Computed values

Compound & Symmetry & Theory & Result \\
\hline
Pd$_9$Sb$_2$Ta & #123 & DFT (r2SCAN) & spectral reflectance R(λ) at 450 nm 54 %; spectral reflectance R(λ) at 550 nm 60 %; spectral reflectance R(λ) at 633 nm 62 %; spectral reflectance R(λ) at 650 nm 62 % \\
calcium monophosphide & #189 & r2SCAN shifted to the HSE06 gap & theoretical absorption onset relative to the band gap 0.85 eV; E$_{onset}$ (direct absorption, α = 10/μm) 2.47 eV; direct contribution to the absorption coefficient at 589 nm 1.7 per μm; theoretical maximum power conversion efficiency of a 0.5 μm thick solar cell from direct absorption 10.8 % \\